Computed values

| Compound | Space group | Theory | Result |
|---|---|---|---|
| Ti4InB2C2 | R3m | r²SCAN | energy relative to the most stable decomposition products 30 meV/atom; density of states at the Fermi energy 0.19 per eV per atom |
| Cr2S3 (chromium sulfide) | R-3c | r2SCAN+rVV10 | energy relative to the most stable decomposition products 6 meV/atom |